Computed values

Ta diffusion along the Σ5(310)[001] symmetric tilt GB in bcc Mo; GGA-PBEsol (remark: the same calculation in r2SCAN missed its lab check); Ta–V pair migration energy along [001] (Mo sites): 1.82 eV; Ta–V pair migration energy along [1-30] (Mo sites): 1.83 eV